Computed values

Sr2Ir4SnSb3 (C222); DFT-HSE06; average DOS within approximately ±0.4 eV of the Fermi level: 0.391 states/eV per atom
Sr2AgGe2 (C2/m), neutral C interstitial, 30-atom cell; DFT-PBEsol; average DOS within approximately ±0.4 eV of the Fermi level: 0.359 states/eV per atom
V3Fe (No. 223), point defect Ni_{Fe}, substitution level 1/8; DFT-PBEsol; average DOS within approximately ±0.4 eV of the Fermi level: 0.859 states/eV per atom
MgTi4SnC2 (No. 187), point defect Sb_{Sn}, substitution level 1/4; DFT-r2SCAN; average DOS within approximately ±0.4 eV of the Fermi level: 0.535 states/eV per atom
D022 TaPd3 (I4/mmm), Cd substituting for Ta, 1 in 9; DFT-HSE06; average DOS within approximately ±0.4 eV of the Fermi level: 0.309 states/eV per atom
Ti2TaRuAl4 (Pmm2); mBEEF; average DOS within approximately ±0.4 eV of the Fermi level: 0.637 states/eV per atom
Mg8Bi (I4/mmm), neutral Mg vacancy (next to 2 Bi and 10 Mg), 72-atom cell; DFT-r2SCAN (remark: doubtful); average DOS within approximately ±0.4 eV of the Fermi level: 0.373 states/eV per atom
Ca5Mg (No. 123), neutral point defect V_{Ca} (site 3 of 3), supercell of 24 atoms; HSE12s; average DOS within approximately ±0.4 eV of the Fermi level: 0.899 states/eV per atom
InAlPSb (P21/m), neutral P-on-Sb antisite, 32-atom cell; MS0; average DOS within approximately ±0.4 eV of the Fermi level: 0.261 states/eV per atom
VCu5Al2 (No. 47); HSE03; average DOS within approximately ±0.4 eV of the Fermi level: 0.180 states/eV per atom; largest on-site spin moment: 2.333 Bohr magnetons
InAl5N3P3 (No. 156), point defect Ge_{P} (next to 3 Al and 1 In), substitution level 1/12; DFT-HSE06; average DOS within approximately ±0.4 eV of the Fermi level: 0.067 states/eV per atom
Pd5Cu2Sb (No. 69), point defect Pb_{Sb}, substitution level 1/4; DFT-PBEsol; average DOS within approximately ±0.4 eV of the Fermi level: 0.544 states/eV per atom
η-carbide-type Ti4Cu2O, point defect Ge_{Cu}, substitution level 1/8; r2SCAN+D3(BJ); average DOS within approximately ±0.4 eV of the Fermi level: 0.678 states/eV per atom; spin polarization P close to the Fermi level: -16.03 %; total magnetization of the cell: 5.458 Bohr magnetons; largest on-site spin moment: 0.459 Bohr magnetons
Co6Mg3AlSi2 (Immm); WC; average DOS within approximately ±0.4 eV of the Fermi level: 0.408 states/eV per atom
Sr4GaSi3 (Pmm2); DFT-HSE06; average DOS within approximately ±0.4 eV of the Fermi level: 0.256 states/eV per atom
La2Ru2CGe2 (No. 12), point defect Ca_{La}, substitution level 1/8; DFT-HSE06; average DOS within approximately ±0.4 eV of the Fermi level: 0.354 states/eV per atom
Mo2Pd10CuAg3 (No. 38); r2SCAN+SOC; average DOS within approximately ±0.4 eV of the Fermi level: 0.701 states/eV per atom
TiPt4Ni3Si8 (No. 6); HSE03; average DOS within approximately ±0.4 eV of the Fermi level: 0.315 states/eV per atom
MgScNiCu (No. 216), point defect Zr_{Sc}, substitution level 1/8; r2SCAN+rVV10; average DOS within approximately ±0.4 eV of the Fermi level: 0.627 states/eV per atom
Pd2Bi (No. 189); r2SCAN+rVV10; average DOS within approximately ±0.4 eV of the Fermi level: 0.471 states/eV per atom
CaMgSn6 (P4/mmm), Ta substituting for Ca, 1 in 4; DFT-PBEsol; average DOS within approximately ±0.4 eV of the Fermi level: 0.473 states/eV per atom
TaSiC2 (No. 115), neutral point defect V_{Si}, supercell of 32 atoms; r2SCAN+SOC; average DOS within approximately ±0.4 eV of the Fermi level: 0.301 states/eV per atom
PtZn4Co4 (Cm); mBEEF; average DOS within approximately ±0.4 eV of the Fermi level: 0.498 states/eV per atom; spin polarization P close to the Fermi level: -37.65 %; largest on-site spin moment: 1.707 Bohr magnetons
In3Ga3S8 (No. 44); DFT (LDA); average DOS within approximately ±0.4 eV of the Fermi level: 0.263 states/eV per atom